First-principles data

Compound & Space group & Case & Method & Remark & Result \\
\hline
MgYFe4 & F-43m & - & r2SCAN & - & density of states within about 0.2 eV of the Fermi energy 0.710 states/eV per atom; spin polarization ratio near the Fermi energy -58.32 %; maximum spin magnetic moment on a single atom 2.703 Bohr magnetons \\
TiNb$_5$ & C2/m, No. 12 & - & BLYP & - & density of states within about 0.2 eV of the Fermi energy 1.655 states/eV per atom \\
LaAgTe & P4/nmm, No. 129 & - & r2SCAN+SOC & - & density of states within about 0.2 eV of the Fermi energy 0.224 states/eV per atom \\
Mo$_3$Rh$_2$Co & P$\bar{6}$m2, No. 187 & at 2 gigapascals & PBEsol & - & density of states within about 0.2 eV of the Fermi energy 0.946 states/eV per atom; spin polarization ratio near the Fermi energy -9.26 %; maximum spin magnetic moment on a single atom 0.432 Bohr magnetons \\
Ti$_6$PtAl & Pm$\bar{3}$, No. 200 & - & HSE12s & - & density of states within about 0.2 eV of the Fermi energy 0.730 states/eV per atom \\
CaZnSn & P4/nmm, No. 129 & - & PBEsol & - & density of states within about 0.2 eV of the Fermi energy 0.217 states/eV per atom; Voigt–Reuss–Hill shear modulus 26.30 GPa; Young's modulus E in the Hill approximation 66.87 GPa; elastic modulus C$_{11}$ 88.06 GPa; elastic modulus C$_{12}$ 22.90 GPa; elastic modulus C$_{13}$ 33.80 GPa \\
Ta$_2$W$_3$Ge & R$\bar{3}$m, No. 166 & - & WC & - & density of states within about 0.2 eV of the Fermi energy 0.294 states/eV per atom \\
VNb & P4/nmm, No. 129 & - & WC & - & density of states within about 0.2 eV of the Fermi energy 1.553 states/eV per atom; Fermi-surface average of v$_F$ 3.821 10⁵ m/s \\
GaInBi2 & R3m & - & PBEsol & - & density of states within about 0.2 eV of the Fermi energy 0.131 states/eV per atom \\
CaInGe & C2/m, No. 12 & fixed SrInGe cell & r2SCAN & - & density of states within about 0.2 eV of the Fermi energy 0.248 states/eV per atom; isotropically averaged Drude plasma energy 3.337 eV; direction-averaged resistivity scaling figure of merit (ρ$_{0λ}$) 33.82 10⁻¹⁶ Ω m² \\
Sc$_2$TiGeN & P4/mmm, No. 123 & fixed Sc$_2$TiSnN cell & r2SCAN & - & density of states within about 0.2 eV of the Fermi energy 0.575 states/eV per atom; spin polarization ratio near the Fermi energy 0.46 %; maximum spin magnetic moment on a single atom 0.824 Bohr magnetons \\
WNi$_3$ & Pm$\bar{3}$n, No. 223 & - & HSE06 & - & density of states within about 0.2 eV of the Fermi energy 0.245 states/eV per atom; Voigt–Reuss–Hill shear modulus 77.59 GPa; Young's modulus E in the Hill approximation 212.5 GPa; elastic modulus C$_{11}$ 515.5 GPa; elastic modulus C$_{12}$ 148.5 GPa; elastic modulus C$_{44}$ 39.77 GPa \\
SrAu$_2$Si$_2$ & I4/mmm, No. 139 & fixed SrCu$_2$Si$_2$ cell & HSE12s & - & density of states within about 0.2 eV of the Fermi energy 0.219 states/eV per atom \\
HfAu$_2$Al & P6$_3$/mmc, No. 194 & - & rev-vdW-DF2 & - & density of states within about 0.2 eV of the Fermi energy 0.464 states/eV per atom \\
PdPt & C2/m, No. 12 & - & MS-PBEl & - & density of states within about 0.2 eV of the Fermi energy 1.815 states/eV per atom; Fermi-surface average of v$_F$ 3.042 10⁵ m/s \\
Al1 O1 Sc2 Ti1 & P4/mmm, #123 & - & TM & - & density of states within about 0.2 eV of the Fermi energy 0.719 states/eV per atom \\
ε-FeSi-type NiSi & - & - & HSE12s & - & density of states within about 0.2 eV of the Fermi energy 0.241 states/eV per atom \\
TiP-type HfP & - & - & SCAN & - & density of states within about 0.2 eV of the Fermi energy 0.248 states/eV per atom \\
BaLaTe$_2$ & R$\bar{3}$m, No. 166 & -1% isotropic strain within the (0001) plane & HSE06 & - & density of states within about 0.2 eV of the Fermi energy 0.410 states/eV per atom; Fermi-surface average of v$_F$ 6.228 10⁵ m/s; energy relative to the unstrained structure 1.259 meV per atom; mean biaxial stress (tension positive) -0.579 GPa \\
V$_3$Zn & Cmmm, No. 65 & - & r2SCAN & - & density of states within about 0.2 eV of the Fermi energy 0.957 states/eV per atom; Fermi-surface average of v$_F$ 3.257 10⁵ m/s; isotropically averaged Drude plasma energy 5.202 eV; direction-averaged resistivity scaling figure of merit (ρ$_{0λ}$) 7.946 10⁻¹⁶ Ω m² \\
Cu$_2$ZnSiO$_4$ & I$\bar{4}$, No. 82 & - & AM05 & - & density of states within about 0.2 eV of the Fermi energy 0.554 states/eV per atom \\
Ta$_2$CrFe & P4/mmm, No. 123 & - & r2SCAN+SOC & - & density of states within about 0.2 eV of the Fermi energy 0.627 states/eV per atom; maximum spin magnetic moment on a single atom 1.470 Bohr magnetons; magnitude of the largest atomic orbital magnetic moment 0.049 Bohr magnetons \\
SrAl$_3$Si & I4mm, No. 107 & - & HSE06 & doubtful & density of states within about 0.2 eV of the Fermi energy 0.314 states/eV per atom \\
SrAg5Cd & I-4m2 & - & MS-B86bl & - & density of states within about 0.2 eV of the Fermi energy 0.395 states/eV per atom \\